Compound & Symmetry & System & Theory & Remark & Surface energy [J/m²] \\
\hline
intermetallic Y3Ni3Ga8 (100) surface & #71 & spin polarization neglected & DFT-PBEsol & - & 1.44 \\
molybdenum cobalt silicide (MoCoSi) & #62 & (112) slab & DFT-r2SCAN & - & 2.43 \\
calcium lanthanum telluride (CaLa2Te4) & #122 & (100) slab & DFT-r2SCAN & - & 0.50 \\
Ba6ZrO8 & Fm-3m & (111) surface & DFT-r2SCAN & - & 0.67 \\
ordered W0.875Mo0.125 (0001) surface & #166 & - & DFT-r2SCAN & - & 3.71 \\
InGeTe3 & R-3 & (10-17) surface & r²SCAN+rVV10 & - & 0.26 \\
W2Al & P42/mnm & (110) surface & DFT-r2SCAN & - & 2.69 \\
alpha-BaZr(PO4)2 (11-2) surface & - & - & r²SCAN+rVV10 & - & 0.78 \\
tantalum aluminum antimonide (Ta6AlSb) & #200 & (210) slab & DFT-PBEsol & - & 2.37 \\
Fe5Si3 & P63/mcm & (10-10) surface & DFT-r2SCAN & - & 2.21 \\
titanium(II) sulfide (20-21) surface & #187 & - & DFT-r2SCAN & - & 1.71 \\
intermetallic Hf3Zn5 (100) surface & #63 & - & DFT-r2SCAN & - & 1.87 \\
CaSnSe2 & R-3m & (0001) surface & r²SCAN+rVV10 & may be polar & 1.69 \\
cobalt tin boride (Co21Sn2B6) & #225 & (100) slab & DFT-r2SCAN & - & 2.15 \\
ye'elimite (C4A3$) & #217 & (100) slab & DFT-r2SCAN & - & 1.65 \\
K2S & Fm-3m & (111) surface & r²SCAN+rVV10 & - & 0.26 \\
NdRuBr & P-3m1 & (0001) surface & r²SCAN+rVV10 & - & 0.11 \\
intermetallic SrAuIn3 (213) surface & #107 & - & DFT-r2SCAN & - & 0.70 \\
intermetallic Ti6PtGa (321) surface & #200 & - & DFT-r2SCAN & - & 2.10 \\
pyrophanite (manganese(II) titanate) & #148 & (0001) slab & r²SCAN+U & - & 0.92 \\
intermetallic Mg2RhCu3 (01-15) surface & #166 & - & DFT-r2SCAN & - & 1.48 \\
Ag2ZrTeO6 (11-23) surface & #148 & - & DFT-r2SCAN & - & 1.07 \\
rubidium sodium lead oxide (RbNaPbO3) & #15 & (10-1) slab & DFT-r2SCAN & - & 0.53 \\
Li2PbGeS4 (101) surface & #121 & - & DFT-r2SCAN & - & 0.34 \\